We ran DFT-r2SCAN on LiBiO$_{2}$ in Ibam, No. 72 and found that its E$_{form}$ is -1.5 eV atom⁻¹.
When silver(II) sulfate (AgSO$_{4}$) in Ibam, No. 72 is calculated with DFT-HSE06, the calculated min. direct gap is 2.06 eV and the mass density is 3.67 g/cc.
When Ge$_{2}$SiO$_{6}$ in P4$_{2}$/mnm, No. 136 is calculated with DFT-HSE06, the calculated E$_{gap}$ is 4.7 eV.
We ran r²SCAN+D4 on GeNBr in Pca2$_{1}$, No. 29 and found that its net magnetization is 0.0 μB/atom.
When K$_{2}$TiF$_{5}$ in Pmmm, No. 47 is calculated with r²SCAN+U, the mass density is 2.57 g/cc and the decomposition energy ΔE$_{d}$ (compound minus competing phases) is 49 meV atom⁻¹.
When Cs$_{2}$TiSiO$_{5}$ in C2/m, No. 12 is calculated with DFT-r2SCAN, the net magnetization is 0.0 μB/atom.
We ran DFT-r2SCAN on indium fluoride (InF$_{3}$) in R$\bar{3}$c, No. 167 and found that its calculated E$_{gap}$ is 5.1 eV. Experiment gives it a band gap of 8.2 eV.
When CrNbVO$_{6}$ in P4$_{2}$nm, No. 102 is calculated with DFT-r2SCAN, the volume per atom is 10 Å³ per atom.